First-principles data

InGa₂PAs₂ (No. 119), (100) surface plane, 8.1 Å film; PET-OMat-S (machine-learned potential); surface formation energy 0.5 J/m²
thallium metavanadate (No. 57), (010) surface plane, 11.0 Å film; PET-MAD-S 1.6 (machine-learned potential); surface formation energy 0.3 J/m²
ZnSeO4 (P2/c), (001) surface, 4.8 Å film; PBE (remark: doubtful: the cells may differ in a second way, such as a distortion that only some of them made, so their differences needn't come from the stated change); surface formation energy -0.4 J/m²
Mg2PCl (P3m1), (11-20) surface, 9.9 Å film; PBE; surface formation energy 0.6 J/m²